[rev-vdW-DF2] an adlayer of atomic Zn on Co(0001), 0.85 nm² cell (remark: not checked against measurements): average E_ads at 1.2 adsorbates/nm², negative for exothermic adsorption = -1.40 eV, average E_ads at 11.8 adsorbates/nm², negative for exothermic adsorption = -1.55 eV, average E_ads at 14.1 adsorbates/nm², negative for exothermic adsorption = -1.57 eV, average E_ads at 16.5 adsorbates/nm², negative for exothermic adsorption = -1.55 eV, average E_ads at 18.8 adsorbates/nm², negative for exothermic adsorption = -1.56 eV